Computed values

r²SCAN+U gives Al16Ni7SrO32 [C2, monoclinic] a volume of 9.7 Å³/atom.
DFT-r2SCAN predicts that Zr9C4O2 [C2/m, monoclinic] has a volume of 15.3 Å³/atom.
r²SCAN+rVV10 predicts that Ga2BaI6 [P4_2/m, tetragonal] has a volume of 46.2 Å³/atom.
r²SCAN+U predicts that CuMn6P7O24 [P2_1/m, monoclinic] has a volume of 12.1 Å³/atom.